crystal	case	method	remark	molecular adsorption energy (negative if bound) [eV]
bare Cu(111) surface	tricarbonyl(1,3-cyclohexadiene)ruthenium adsorbed on a full inhibitor layer of butanethiol (bound by BuSH → C4H9S* + ½ H2; 6.1 per nm²), less one molecule per cell,, 1.48 nm² of surface per supercell	rev-vdW-DF2//r2SCAN+rVV10	not checked against measurements	-0.50
wurtzite CoO(0001) with 5.7 bridging OH per nm² (a model of cobalt's native oxide), carrying the product of RuCp2 → C10H9Ru* + H* (by C-H scission, and then H2O leaves to the gas, taking the surface's OH with it)	H2 adsorbed, 1.40 nm² of surface per supercell	r2SCAN+rVV10	not checked against measurements; the precursor's own reaction is doubtful	-0.12